In2AlAs3 in Cmcm, orthorhombic by DFT-r2SCAN → formation enthalpy -0.16 eV/atom